Computed values

When a C atom (bonded to 3 H and O; C-O 1.43 Å; one of 2 alike) of intact adsorbed Hf(OMe)4 on amorphous SiO2 surface at a coverage of 4.1 Si-CH3 groups per nm² (adsorbed at a surface density of 0.69 × 10¹⁴ per cm²) is calculated with r2SCAN on r2SCAN+rVV10 geometries (remark: one small patch, and a learned potential made the glass), the Bader atomic charge q(C) in the electronic ground state is 0.44 e, the QTAIM charge of C in the presence of the core hole, including the hole's charge is -0.61 e and the Bader electron gain ΔN of the adsorbate in response to core ionization (overestimates the transferred charge) is 0.12.